Calculated properties

Compound  System  Functional  Remark  Reaction energy of the ligand's uptake [eV]
α-AlF3(01-12) at the pentacoordinated surface site  reaction AlI* + F* + SiI4(g) → AlI2* + SiFI3(g) at a top Al atom (originally bonded to 5 F), 1.92 nm^2 surface supercell  ωB97M-V//r2SCAN+rVV10  not checked against measurements; a state may be metastable  0.61